Computed values

Compound	Symmetry	System	Method	Remark	Gallium-69 contact hyperfine constant [MHz]	Dipolar hyperfine coupling T(⁶⁹Ga) (A∥ = A_iso + 2T) [MHz]
wurtzite gallium(III) nitride	P63mc	pair made of manganese incorporated on the gallium sublattice and a nitrogen vacancy (Mn_Ga–V_N), charge +1, spin 2, about Cs symmetry, nucleus: Ga with 4 N at 1.94 to 1.96 Å, 3.13 Å from the atom with the most spin, mean of 2 alike	HSE06	the isotropic part lacks core polarization	16.0	1.10